Crystal, Symmetry, System, Theory, Remark, ΔEf [eV]
VKS2O8, "R-3, no. 148", "neutral interstitial S (S_i), vs. pure elements, 36 atoms/cell", SOGGA, doubtful: it includes the strain energy of another functional's geometry, 3.15
titanium ruthenium germanide (TiRuGe), "Pnma, no. 62", "neutral Ru vacancy defect (Vac_Ru), vs. pure elements, 24 atoms/cell", r2SCAN meta-GGA, -, 1.69